Simulation summary

baddeleyite-type hafnium(IV) oxide, C_O, oxygen site having 4 hafnium neighbours, mean distance 2.20 Å, excess of spin-up over spin-down worth 1 μB at charge -1 and 0 μB at charge -2 / DFT-r2SCAN (remark: one charge is never the lowest (negative U); such barriers missed their lab check, and real ones can be far lower) / classical electron trapping barrier from configuration-coordinate potential energy curves, defect charge -1 before capture: 0.54 eV / Marcus barrier height for electron trapping at the defect with charge -1: 0.54 eV
alpha-quartz silicon(IV) oxide in P3₂21, Y_Si, M_tot = 2 μ_B at q = +1, M_tot = 1 μ_B at q = 0 / DFT-HSE06 (remark: it has rearranged away from the named sites; the same atoms are lower as another defect; the carrier changes its orbital on the way; from an extrapolated curve; such barriers missed their lab check, and real ones can be far lower) / classical hole capture barrier at charge 0 from the configuration coordinate diagram: 0.02 eV
4H-carborundum, Cl_C, hexagonal C site, spin moment 1 μB in charge state +2 and 0 μB in charge state +1 / DFT-HSE06 (remark: the spin is unsure; such barriers missed their lab check, and real ones can be far lower) / classical hole capture barrier at charge +1 from the configuration coordinate diagram: 1.47 eV / ΔE_b for h⁺ capture (Marcus), initial charge state +1: 2.27 eV
beta-trisilicon tetranitride in P6₃/m, P_Si, M_tot = 0 μ_B at q = +1, M_tot = 1 μ_B at q = 0 / DFT-HSE06 (remark: one charge is never the lowest (negative U); such barriers missed their lab check, and real ones can be far lower) / classical hole capture barrier at charge 0 from the configuration coordinate diagram: 1.09 eV
wurtzite GaN in P63mc, Li on Ga's site next to interstitial H, net spin 1 μB at charge 0 and 0 μB at charge -1 / DFT-r2SCAN (remark: from an extrapolated curve; such barriers missed their lab check, and real ones can be far lower) / classical hole capture barrier at charge -1 from the configuration coordinate diagram: 0.00 eV / ΔE_b for h⁺ capture (Marcus), initial charge state -1: 0.00 eV
InGaZnO4 in P2/m, Tc on Ga's site, with its cations ordered, net spin 3 μB at charge +1 and 4 μB at charge 0 / HISS (remark: such barriers missed their lab check, and real ones can be far lower) / classical electron trapping barrier from configuration-coordinate potential energy curves, defect charge +1 before capture: 0.04 eV / Marcus barrier height for electron trapping at the defect with charge +1: 0.04 eV / classical hole capture barrier at charge 0 from the configuration coordinate diagram: 0.50 eV / ΔE_b for h⁺ capture (Marcus), initial charge state 0: 0.38 eV
β-gallium sesquioxide, W_Ga, gallium site having 6 oxygen neighbours, mean distance 2.00 Å, excess of spin-up over spin-down worth 1 μB at charge +2 and 2 μB at charge +1 / DD-r2SCAN (remark: the carrier changes its orbital on the way; from an extrapolated curve; such barriers missed their lab check, and real ones can be far lower) / classical electron trapping barrier from configuration-coordinate potential energy curves, defect charge +2 before capture: 0.21 eV